Simulation summary

DFT-PBEsol predicts that the Sb_{Se} defect (site 4 of 6) in a sheet of Hf4ZrS4Se6 (8.33% Sb-doped) (remark: doubtful) has a net spin moment of the cell of 0.298 μB and a largest spin moment on one atom of 0.057 μB.
DFT-r2SCAN predicts that the neutral Vac_{Sr} defect in strontium thioaluminate [Cccm] (28-atom supercell) has a net spin moment of the cell of 2 μB and a largest spin moment on one atom of 0.488 μB.
SCAN predicts that the Te_{Al} defect in zinc-blende aluminum phosphide (6.25% Te-doped) (remark: doubtful: the moment doesn't fit the electron count, so bands are partly filled on this k-mesh) has a net spin moment of the cell of 0.538 μB and a largest spin moment on one atom of 0.092 μB.
DFT-PBEsol gives Bi substituting for S in Mg2AgInS4 [I-42m] (12.5% Bi) (remark: doubtful) a net spin moment of the cell of 0.244 μB and a largest spin moment on one atom of 0.068 μB.
DFT (LDA) predicts that the neutral Vac_{Cl} defect in CsAgBr2Cl [I4/mmm] (30-atom supercell) (remark: doubtful) has a net spin moment of the cell of 0.000 μB and a largest spin moment on one atom of 0.001 μB.
DFT-r2SCAN gives a neutral Ni-on-Ir antisite (next to 4 Ir and 8 Ni) in Ir3Ni4 [I4/mmm] (35-atom cell) (remark: doubtful) a net spin moment of the cell of 18.66 μB.
HSE06+SOC gives the Y_{Mg} defect in NiAs-type magnesium telluride [P6_3/mmc] (site fraction 1/18) (remark: doubtful) a net spin moment of the cell of 1.002 μB and a largest spin moment on one atom of 0.027 μB.
DFT-r2SCAN gives Ag substituting for Zn in ZnBF5 [C2/c] (1 in 4) a net spin moment of the cell of 1 μB and a largest spin moment on one atom of 0.599 μB.
DFT-r2SCAN predicts that P substituting for O (next to 1 Mg and 2 Mo) in wolframite-type MgMoO4 [P2/c] (6.25% P) has a net spin moment of the cell of 1 μB and a largest spin moment on one atom of 0.759 μB.
DFT-r2SCAN predicts that the Fe_{Ge} defect in Bi2Ge3O9 [P6_3/m] (site fraction 1/6) has a net spin moment of the cell of 4 μB and a largest spin moment on one atom of 3.062 μB.
SOGGA gives NaAl11N12 [P1] (two dopants in close proximity) (remark: doubtful: the moment doesn't fit the electron count, so bands are partly filled on this k-mesh) a net spin moment of the cell of 2.335 μB and a largest spin moment on one atom of 0.369 μB.
PBEsol+U gives vanadium on the Zn site in rock-salt zinc oxide (6.25% V-doped) a net spin moment of the cell of 2.926 μB and a largest spin moment on one atom of 2.643 μB.